Simulation summary

Calculations on BHOC(CH$_3$)(CHC(CH$_3$)(O)) on the (321) surface of molybdenum with rev-vdW-DF2 yield a max. O-C bond length (adsorbate) of 1.44 Å and a longest C-C bond length in the adsorbate of 1.52 Å.